Relaxed structures from a DFT study of Na on Cd's site at the Te core of the 30° Shockley partial in CdTe (F-43m)

They can include metastable forms and reference structures, such as a clean host or a free molecule. Learned potentials proposed many of the starting structures, and made any amorphous part.

The defect in the dipole's cell (Cd287NaTe288), relaxed in r2SCAN:
576
Lattice="24.8616 -22.7179 1.0841 23.4425 22.7179 -1.3517 0 0 18.5481" pbc="T T T"
Cd 17.09 11.75 -0.571
Cd 33.168 11.851 -0.644
Te 17.126 14.61 -0.56
Te 27.87 7.08 -0.464
Cd 22.463 7.97 -0.469
Cd 30.526 8.049 -0.528
Te 22.463 10.818 -0.499
Te 30.508 10.878 -0.542
Cd 25.137 11.778 -0.489
Te 25.163 14.62 -0.456
Cd 19.818 15.542 -0.475
Cd 27.834 15.591 -0.487
Cd 27.936 4.248 -0.377
Te 19.885 18.394 -0.386
Te 27.881 18.428 -0.397
Cd 22.576 19.36 -0.361
Te 30.876 -0.505 -0.141
Cd 17.75 0.405 -0.086
Cd 25.561 0.467 -0.136
Cd 33.489 0.514 -0.134
Cd 23.089 -3.328 0.098
Cd 31.103 -3.342 0.097
Te 36.625 -4.205 0.196
Cd 20.476 -7.17 0.292
Cd 36.6 -7.087 0.307
Te 20.462 -4.351 0.256
Te 17.821 -8.151 0.46
Cd 15.133 -3.567 0.483
Cd 39.337 -3.389 0.606
Cd 12.413 -7.127 0.661
Te 9.731 -8.046 0.766
Te 12.416 -4.306 0.775
Cd 7.11 -3.31 0.9
Te 39.601 -0.512 0.918
Te 47.595 -0.512 0.858
Cd 44.945 0.455 0.923
Cd 12.527 0.42 1.009
Te 7.167 -0.471 1.054
Cd 4.533 0.508 1.109
Te 4.842 3.334 1.317
Cd 7.544 4.285 1.333
Cd 39.948 4.362 1.333
Te 13.033 3.209 1.403
Te 7.631 7.127 1.416
Te 39.923 7.165 1.427
Cd 10.342 8.012 1.511
Cd 37.239 0.751 1.571
Te 37.246 3.508 1.641
Cd 34.527 8.122 1.638
Cd 13.063 11.8 1.614
Cd 15.788 4.069 1.708
Te 15.731 6.953 1.68
Te 34.527 10.935 1.664
Te 31.889 7.115 1.788
Cd 18.409 7.929 1.787
Te 18.428 10.791 1.751
Te 26.495 10.852 1.828
Cd 21.109 11.745 1.818
Cd 29.162 11.82 1.782
Te 21.149 14.597 1.844
Te 29.179 14.653 1.821
Te 21.248 3.271 1.884
Cd 23.915 4.219 1.938
Cd 31.925 4.293 1.865
Te 23.842 7.06 1.856
Cd 26.51 8.015 1.854
Cd 23.828 15.559 1.866
Cd 26.57 19.384 1.933
Te 29.298 3.295 1.951
Te 23.892 18.404 1.954
Te 26.897 -0.495 2.195
Te 34.869 -0.499 2.198
Cd 21.552 0.449 2.167
Cd 29.539 0.472 2.17
Te 18.916 -0.519 2.31
Cd 24.385 -18.455 2.445
Te 24.422 -4.276 2.429
Te 32.495 -4.254 2.431
Cd 27.081 -3.327 2.386
Te 21.705 -19.433 2.526
Te 24.463 -15.621 2.539
Cd 27.143 -14.658 2.491
Te 27.169 -11.819 2.527
Cd 29.851 -10.876 2.519
Te 29.848 -8.03 2.489
Cd 24.477 -7.107 2.511
Cd 32.532 -7.111 2.528
Cd 35.187 -3.366 2.478
Cd 19.059 -3.344 2.505
Te 35.234 -11.846 2.589
Cd 21.837 -10.897 2.609
Te 21.815 -8.074 2.619
Te 37.946 -8.048 2.639
Cd 19.179 -14.665 2.656
Te 19.164 -11.851 2.735
Cd 16.463 -7.177 2.757
Cd 40.648 -7.163 2.84
Te 16.446 -4.372 2.815
Cd 13.77 -10.87 2.879
Te 40.706 -4.297 2.923
Te 13.767 -8.054 2.959
Cd 43.419 -3.379 3.02
Cd 8.404 -7.089 3.095
Cd 11.123 -3.275 3.118
Te 8.449 -4.263 3.189
Te 43.604 -0.53 3.235
Cd 40.991 0.504 3.243
Te 11.183 -0.462 3.323
Cd 8.561 0.506 3.33
Te 3.244 -0.49 3.424
Cd 0.595 0.469 3.467
Te 8.908 3.329 3.631
Te 41.181 3.309 3.637
Cd 11.669 4.144 3.732
Te 11.688 7.019 3.813
Cd 38.583 8.109 3.757
Te 35.895 7.214 3.947
Te 14.401 10.814 3.934
Cd 35.85 4.417 3.971
Cd 14.387 7.941 3.982
Cd 33.175 11.868 3.99
Te 14.933 -0.649 4.115
Te 17.192 3.219 4.081
Te 19.799 7.037 4.116
Cd 30.531 8.057 4.11
Te 22.472 10.83 4.139
Te 30.516 10.886 4.094
Cd 17.088 11.748 4.063
Cd 25.146 11.787 4.148
Te 17.126 14.608 4.076
Cd 27.847 15.599 4.147
Te 33.278 3.324 4.192
Cd 19.862 4.186 4.193
Te 27.876 7.084 4.173
Cd 22.475 7.983 4.171
Te 25.174 14.629 4.179
Cd 19.817 15.542 4.164
Te 27.906 18.436 4.235
Te 25.291 3.292 4.273
Cd 27.944 4.251 4.263
Te 19.886 18.393 4.253
Cd 22.579 19.357 4.283
Te 22.89 -0.496 4.506
Te 30.884 -0.502 4.505
Cd 25.535 0.467 4.494
Cd 33.496 0.52 4.509
Cd 17.455 0.398 4.604
Cd 28.375 -18.437 4.723
Te 28.437 -4.265 4.717
Cd 23.047 -3.323 4.729
Cd 31.111 -3.339 4.742
Te 25.692 -19.417 4.759
Te 28.471 -15.599 4.808
Cd 31.157 -14.647 4.817
Te 31.202 -11.801 4.841
Te 25.818 -8.046 4.836
Cd 28.492 -7.107 4.809
Te 20.392 -4.275 4.846
Te 36.624 -4.2 4.831
Cd 20.424 -18.452 4.86
Cd 23.15 -14.671 4.872
Te 23.162 -11.84 4.927
Cd 25.836 -10.882 4.854
Cd 33.895 -10.879 4.895
Te 33.911 -8.02 4.854
Cd 20.452 -7.098 4.921
Cd 36.599 -7.08 4.938
Te 20.47 -15.625 4.975
Cd 17.813 -10.896 5.052
Te 17.796 -8.08 5.084
Cd 15.089 -3.243 5.126
Te 15.121 -11.795 5.186
Cd 39.337 -3.388 5.241
Cd 12.427 -7.087 5.288
Te 9.746 -8.03 5.398
Te 12.433 -4.274 5.404
Cd 7.138 -3.298 5.519
Te 47.596 -0.516 5.522
Te 7.233 -0.46 5.647
Te 39.598 -0.51 5.552
Cd 44.946 0.448 5.571
Cd 12.854 0.364 5.702
Cd 4.589 0.502 5.732
Te 4.857 3.332 5.945
Cd 7.561 4.28 5.943
Cd 39.951 4.378 5.97
Te 7.638 7.123 6.043
Te 13.05 3.225 6.061
Te 39.925 7.181 6.065
Cd 10.348 8.014 6.113
Cd 37.242 0.764 6.205
Cd 13.062 11.811 6.229
Te 37.249 3.52 6.278
Te 15.738 6.999 6.315
Cd 34.529 8.132 6.274
Te 34.529 10.946 6.3
Cd 15.772 4.121 6.358
Te 31.892 7.12 6.426
Cd 18.42 7.952 6.427
Te 18.437 10.812 6.388
Cd 29.171 11.829 6.417
Te 21.256 3.289 6.537
Cd 31.926 4.297 6.503
Te 23.851 7.07 6.495
Cd 26.518 8.023 6.491
Te 26.504 10.861 6.464
Cd 21.119 11.758 6.455
Te 21.161 14.61 6.481
Te 29.19 14.662 6.456
Cd 23.842 15.569 6.503
Te 29.299 3.297 6.592
Cd 23.922 4.229 6.584
Te 23.916 18.413 6.591
Cd 26.598 19.394 6.567
Te 26.878 -0.492 6.826
Te 34.878 -0.495 6.838
Cd 21.516 0.462 6.794
Cd 29.523 0.472 6.805
Te 18.877 -0.486 6.884
Cd 27.056 -3.324 7.02
Cd 24.39 -18.46 7.09
Cd 27.15 -14.661 7.136
Te 29.857 -8.032 7.13
Cd 24.46 -7.096 7.148
Te 24.391 -4.264 7.059
Te 32.503 -4.253 7.072
Cd 35.195 -3.363 7.118
Cd 19.019 -3.304 7.145
Te 21.712 -19.441 7.166
Te 24.471 -15.627 7.181
Te 27.18 -11.822 7.169
Te 35.236 -11.843 7.213
Cd 21.823 -10.866 7.24
Cd 29.86 -10.877 7.163
Te 21.789 -8.04 7.242
Cd 32.54 -7.11 7.167
Cd 19.17 -14.613 7.297
Te 37.946 -8.04 7.269
Te 19.142 -11.794 7.382
Cd 16.443 -7.092 7.382
Te 16.385 -4.285 7.414
Cd 13.769 -10.851 7.511
Cd 40.649 -7.16 7.474
Te 13.765 -8.036 7.589
Te 40.705 -4.294 7.558
Cd 8.416 -7.074 7.723
Cd 43.418 -3.38 7.657
Cd 11.135 -3.254 7.73
Te 8.461 -4.248 7.823
Te 43.594 -0.53 7.876
Te 11.23 -0.433 7.899
Cd 8.598 0.52 7.935
Cd 40.983 0.507 7.878
Te 3.309 -0.482 8.067
Cd 0.648 0.463 8.108
Te 8.909 3.343 8.258
Te 41.18 3.312 8.271
Cd 11.654 4.201 8.337
Te 11.683 7.066 8.438
Cd 38.587 8.127 8.394
Cd 35.851 4.426 8.608
Te 35.899 7.224 8.583
Cd 14.374 8.005 8.592
Te 14.399 10.864 8.563
Cd 33.176 11.872 8.628
Te 17.183 3.243 8.711
Cd 30.532 8.06 8.747
Te 30.517 10.889 8.732
Cd 17.097 11.764 8.7
Te 17.132 14.624 8.712
Te 33.281 3.328 8.828
Cd 19.848 4.201 8.838
Te 19.804 7.053 8.755
Te 27.877 7.086 8.812
Cd 22.48 7.992 8.809
Te 22.479 10.839 8.776
Cd 25.153 11.795 8.784
Te 25.186 14.637 8.816
Cd 19.824 15.55 8.799
Cd 27.86 15.609 8.781
Te 14.96 -0.592 8.886
Te 25.288 3.294 8.918
Cd 27.94 4.252 8.904
Te 19.893 18.4 8.888
Te 27.93 18.447 8.874
Cd 22.586 19.36 8.913
Te 22.864 -0.487 9.131
Te 30.88 -0.501 9.136
Cd 25.512 0.465 9.126
Cd 33.491 0.523 9.142
Cd 17.523 0.415 9.244
Te 28.431 -4.263 9.343
Te 25.712 -19.42 9.397
Cd 28.397 -18.446 9.358
Te 28.485 -15.606 9.447
Cd 28.492 -7.103 9.442
Cd 23.011 -3.312 9.363
Cd 31.106 -3.339 9.375
Cd 20.424 -18.451 9.49
Cd 23.152 -14.664 9.502
Cd 31.175 -14.659 9.454
Te 23.162 -11.833 9.545
Te 31.212 -11.811 9.48
Cd 25.837 -10.879 9.486
Cd 33.904 -10.884 9.528
Te 25.818 -8.043 9.461
Te 33.916 -8.024 9.492
Te 20.353 -4.262 9.476
Te 36.627 -4.204 9.471
Te 20.473 -15.624 9.591
Cd 20.428 -7.084 9.554
Cd 36.605 -7.087 9.578
Cd 17.79 -10.805 9.698
Te 17.741 -7.979 9.748
Te 15.121 -11.775 9.821
Cd 15.069 -3.213 9.77
Cd 12.418 -7.09 9.916
Cd 39.337 -3.388 9.879
Te 9.74 -8.024 10.036
Te 12.429 -4.274 10.025
Te 47.599 -0.513 10.143
Cd 7.164 -3.285 10.156
Te 39.595 -0.509 10.189
Cd 12.791 0.495 10.233
Cd 44.949 0.454 10.199
Te 7.343 -0.447 10.307
Cd 4.677 0.49 10.382
Te 4.873 3.327 10.586
Cd 7.574 4.27 10.583
Cd 39.948 4.374 10.604
Te 13.02 3.313 10.68
Te 7.65 7.116 10.687
Te 39.923 7.177 10.696
Cd 37.236 0.76 10.84
Cd 10.353 8.027 10.754
Te 37.247 3.516 10.912
Cd 15.751 4.231 10.944
Te 15.723 7.086 10.927
Cd 34.532 8.139 10.91
Te 34.537 10.954 10.937
Cd 13.069 11.808 10.884
Te 18.442 10.828 11.026
Cd 31.926 4.298 11.139
Te 23.847 7.07 11.134
Te 31.894 7.122 11.062
Cd 18.428 7.968 11.066
Cd 26.514 8.023 11.128
Te 26.503 10.862 11.102
Cd 21.124 11.766 11.092
Cd 29.169 11.834 11.054
Te 21.163 14.615 11.118
Te 29.193 14.669 11.095
Cd 23.844 15.571 11.137
Te 21.241 3.285 11.174
Te 29.3 3.297 11.229
Cd 23.902 4.228 11.224
Te 23.914 18.414 11.225
Cd 26.595 19.39 11.197
Cd 21.469 0.444 11.423
Cd 29.52 0.471 11.437
Te 26.875 -0.493 11.451
Te 34.871 -0.499 11.471
Cd 27.053 -3.324 11.647
Te 18.842 -0.454 11.559
Cd 24.396 -18.459 11.719
Te 24.388 -4.266 11.673
Te 32.499 -4.256 11.705
Te 21.715 -19.436 11.797
Te 24.472 -15.625 11.811
Cd 27.152 -14.661 11.767
Te 27.179 -11.822 11.801
Cd 29.861 -10.878 11.795
Te 29.855 -8.033 11.763
Cd 24.461 -7.096 11.773
Cd 32.539 -7.114 11.803
Cd 35.191 -3.367 11.753
Cd 19.024 -3.235 11.781
Cd 19.172 -14.633 11.912
Te 35.24 -11.833 11.856
Cd 21.832 -10.875 11.865
Te 21.795 -8.051 11.85
Te 37.95 -8.04 11.913
Te 19.153 -11.815 11.967
Cd 40.652 -7.157 12.114
Cd 16.399 -6.953 12.07
Cd 13.78 -10.837 12.151
Te 13.762 -8.016 12.229
Te 40.708 -4.292 12.196
Te 16.321 -4.114 12.168
Cd 43.421 -3.377 12.292
Cd 8.419 -7.065 12.364
Cd 11.166 -3.295 12.366
Te 8.476 -4.233 12.473
Te 43.598 -0.527 12.506
Cd 40.985 0.506 12.513
Te 11.431 -0.457 12.57
Cd 8.744 0.496 12.612
Te 3.296 -0.485 12.666
Cd 0.638 0.469 12.728
Te 8.923 3.33 12.905
Te 41.181 3.311 12.905
Cd 11.642 4.239 12.983
Cd 38.581 8.109 13.028
Te 11.687 7.09 13.088
Cd 35.849 4.416 13.243
Te 35.893 7.213 13.218
Te 14.404 10.847 13.217
Te 17.082 3.299 13.264
Cd 14.396 7.978 13.268
Cd 17.096 11.763 13.341
Cd 33.165 11.851 13.263
Cd 19.76 4.169 13.444
Te 19.793 7.034 13.39
Te 27.87 7.08 13.448
Cd 22.465 7.982 13.445
Cd 30.525 8.05 13.382
Te 22.472 10.83 13.413
Te 30.506 10.878 13.368
Cd 25.146 11.788 13.422
Te 17.13 14.622 13.352
Cd 19.823 15.549 13.437
Cd 27.85 15.604 13.419
Te 25.284 3.285 13.549
Te 33.277 3.322 13.464
Cd 27.935 4.246 13.539
Te 25.178 14.631 13.454
Te 19.89 18.399 13.525
Te 27.911 18.442 13.511
Cd 22.583 19.361 13.548
Te 22.871 -0.497 13.753
Te 30.876 -0.505 13.769
Cd 25.513 0.456 13.755
Cd 33.487 0.516 13.777
Te 25.711 -19.416 14.032
Cd 28.398 -18.445 13.991
Te 28.426 -4.264 13.973
Cd 23.022 -3.32 13.984
Cd 31.103 -3.343 14.008
Na 17.29 0.405 13.972
Cd 20.425 -18.451 14.122
Te 28.483 -15.605 14.081
Cd 23.15 -14.668 14.134
Cd 31.171 -14.653 14.085
Te 31.209 -11.808 14.116
Cd 25.835 -10.879 14.118
Te 25.812 -8.043 14.091
Te 33.915 -8.023 14.131
Cd 28.487 -7.105 14.075
Te 20.374 -4.294 14.078
Te 36.626 -4.204 14.107
Te 20.47 -15.624 14.22
Te 23.16 -11.836 14.177
Cd 33.902 -10.884 14.172
Cd 20.452 -7.11 14.173
Cd 36.603 -7.086 14.218
Cd 17.805 -10.89 14.287
Te 17.781 -8.071 14.295
Te 15.117 -11.795 14.455
Cd 39.337 -3.389 14.516
Cd 12.402 -7.145 14.567
Te 9.719 -8.046 14.679
Te 12.371 -4.323 14.705
Cd 15.051 -3.456 14.669
Cd 7.141 -3.287 14.799
Te 39.598 -0.511 14.825
Te 47.598 -0.511 14.768
Cd 44.947 0.454 14.833
Te 7.295 -0.447 14.89
Cd 4.631 0.496 14.979
Cd 12.404 0.495 15.076
Te 4.863 3.327 15.224
Cd 7.563 4.275 15.219
Cd 39.948 4.367 15.24
Te 12.97 3.282 15.325
Te 7.642 7.119 15.32
Te 39.922 7.17 15.332
Cd 10.347 8.022 15.409
Cd 37.236 0.755 15.471
Te 37.246 3.511 15.548
Cd 34.522 8.111 15.548
Cd 13.066 11.804 15.527
Te 14.92 -0.715 15.633
Cd 15.749 4.126 15.568
Te 15.716 7.002 15.61
Te 34.515 10.924 15.574
Te 31.883 7.109 15.698
Cd 18.408 7.939 15.694
Te 18.431 10.802 15.664
Te 26.489 10.846 15.74
Cd 21.112 11.751 15.728
Cd 29.156 11.812 15.693
Te 29.166 14.645 15.735
Te 21.221 3.243 15.776
Cd 23.879 4.207 15.845
Cd 31.922 4.287 15.775
Te 23.835 7.051 15.767
Cd 26.502 8.007 15.764
Te 21.155 14.603 15.755
Cd 23.835 15.565 15.774
Cd 26.581 19.394 15.835
Te 29.296 3.289 15.864
Te 23.903 18.41 15.862
Te 26.876 -0.495 16.087
Te 34.87 -0.501 16.106
Cd 21.56 0.416 16.1
Cd 29.521 0.465 16.072
Te 18.992 -0.64 16.206
Te 24.393 -4.27 16.305
Te 32.497 -4.257 16.341
Cd 27.057 -3.327 16.282
Te 21.712 -19.435 16.433
Cd 24.392 -18.457 16.355
Te 24.467 -15.623 16.447
Cd 27.147 -14.659 16.4
Te 27.174 -11.82 16.436
Cd 29.856 -10.878 16.431
Te 29.851 -8.032 16.398
Cd 24.463 -7.101 16.41
Cd 32.536 -7.114 16.44
Cd 35.189 -3.368 16.39
Cd 19.173 -14.643 16.548
Te 35.236 -11.837 16.5
Cd 21.827 -10.887 16.5
Te 21.797 -8.061 16.488
Cd 19.158 -3.399 16.493
Te 19.148 -11.827 16.603
Te 37.947 -8.044 16.553
Cd 16.467 -7.317 16.682
Cd 13.758 -10.895 16.793
Cd 40.649 -7.16 16.752
Te 16.546 -4.515 16.776
Te 40.706 -4.294 16.834
Te 13.746 -8.08 16.872
Cd 43.419 -3.378 16.929
Cd 8.39 -7.104 17.01
Cd 11.086 -3.328 17.042
Te 8.412 -4.277 17.115
Te 43.599 -0.528 17.142
Cd 40.984 0.504 17.151
Te 3.287 -0.48 17.293
Te 11.024 -0.499 17.303
Cd 8.423 0.552 17.299
Cd 0.628 0.467 17.359
Te 41.179 3.308 17.543
Te 8.882 3.349 17.558
Cd 11.635 4.204 17.655
Te 11.673 7.059 17.739
Cd 38.579 8.091 17.669
Cd 35.849 4.406 17.882
Te 35.89 7.203 17.858
Cd 14.379 7.961 17.917
Te 14.398 10.828 17.856
Te 17.17 3.175 17.953
Te 19.786 7.018 18.023
Te 33.276 3.319 18.102
Cd 19.843 4.165 18.079
Te 25.284 3.288 18.176
Te 22.927 -0.506 18.434
Te 15.059 -0.733 18.454
Cd 28.385 -18.44 18.628
Te 28.427 -4.264 18.611
Te 25.701 -19.417 18.669
Te 28.476 -15.601 18.717
Cd 31.166 -14.656 18.723
Te 25.811 -8.044 18.731
Cd 28.486 -7.105 18.712
Cd 20.423 -18.454 18.76
Cd 23.146 -14.667 18.773
Te 23.154 -11.836 18.819
Te 31.204 -11.808 18.753
Cd 25.83 -10.881 18.756
Cd 33.897 -10.885 18.813
Te 33.911 -8.024 18.769
Te 20.467 -15.627 18.861
Cd 17.822 -10.961 18.964
Te 15.117 -11.815 19.098
